Calculated properties

formula & symmetry & system & theory & remark & result \\
\hline
PtAl2 & Fm-3m & Ar migration by the interstitial mechanism, at rest Ar takes a site of Pt and pushes that atom out, at the highest saddle for diffusion in three dimensions, Ar next to 2 Pt and 4 Al, host Al displaced off the lattice sites & DFT-r2SCAN & - & shortest Ar-Pt distance 2.55 Å; shortest Ar-Al distance 2.99 Å; distance of Ar from the nearest ideal Al site (a vacated one) 1.19 Å \\
P-4m2 phase of GaAlAs2 with magnesium substituted for 3.12% of its gallium atoms (3.4×10²⁰ dopants per cm³) & - & ordered alloy, periodic array of neutral dopants, at the undoped r2SCAN lattice, no spin-orbit coupling & TASK on r²SCAN geometries & not checked against measurements & Fermi level below the valence band edge 0.117 eV; Fermi level below the conduction band edge 2.120 eV \\
amorphous mixed oxide of indium, gallium and zinc in the atomic proportions 1:4:1 & - & Ga atom (bonded to 4 O; 2.78 Å from the defect) at interstitial H (charge -1; as H on metal; nearest metals In at 1.7 Å, Ga at 2.6 Å, In at 2.7 Å, Ga at 2.8 Å and Zn at 2.8 Å) & DFT-r2SCAN & such values missed their lab check; a learned potential made the glass; usually not the lowest form at this charge & quadrupole coupling C_Q of ⁷¹Ga 21.6 MHz; field-gradient asymmetry η 0.85 \\
reaction Co(iPr-amd)2(g) + 2/3 Si3H8(g) → CoSi2(s) + 2 CH3CH(CH3)NCCH2(g) + 2 CH3CN(g) + C2H4(g) + 17/3 H2(g) & - & iPr-amd: N,N'-diisopropylacetamidinate & rev-vdW-DF2 & this method missed its lab check, putting depositions too far uphill & electronic reaction energy 4.32 eV; reaction free energy with each gas at 1 bar (200 °C) -3.00 eV; reaction free energy with each gas at 1 bar (300 °C) -4.29 eV; reaction free energy with each gas at 1 bar (400 °C) -5.57 eV \\
cubic diindium trioxide & - & complex formed by gallium replacing indium and an interstitial fluorine atom, charge 0, spin 1/2, on the In site with 6 O at a mean 2.18 Å, about C1 symmetry, nucleus: O with 1 Ga at 1.95 Å and 2 In at 2.24 to 2.32 Å, with the most spin & DD-PBE0 on HSE06 geometries & - & isotropic ¹⁷O hyperfine coupling a -51.2 MHz; axial ¹⁷O hyperfine coupling b (A∥ = a + 2b) -127 MHz; quadrupole coupling eQVzz/h of ¹⁷O -12.8 MHz; net spin on the atom (in its Voronoi cell) 0.840 electrons \\
nickel interstitial in amorphous SiBCN with 8% hydrogen & - & charge 0, mean over cells & DFT-r2SCAN & the glass is a bond-switching model & Bader charge of Ni (at the transition state of migration) 0.25 e; net spin moment (at the transition state of migration) 0.0 μB; distance from Ni to its nearest atom (at the transition state of migration) 1.79 Å; strain energy of the glass (at the transition state of migration) -0.03 eV \\
Au adatom on freestanding monolayer 2H-WS2 under 2% biaxial tensile strain & - & - & DFT-HSE06 & the carrier is lower when delocalised; such values missed their lab check & transition level above valence band (0/-1) 2.18 eV; transition level below conduction band (0/-1) -0.30 eV; transition level relative to the vacuum level (0/-1) -3.85 eV \\
alpha-diantimony tritelluride & - & beryllium replacing antimony & DFT-HSE06 & - & distance from the Be atom to its nearest neighbour, Te (charge -1) 2.39 Å; displacement of the Be atom from the lattice site (charge -1) 1.04 Å \\